Q: What does DFT-r2SCAN give for Zr6CN4O [C2]?
A: The shortest bond length from C to its first coordination sphere is 2.232 Å and the maximum first-shell C–neighbour separation r_max is 2.283 Å.

Task: estimate the r2SCAN+D3(BJ) result for C5H6O2 [P21/c].
Answer: shortest bond length from C to its first coordination sphere 1.082 Å and maximum first-shell C–neighbour separation r_max 1.461 Å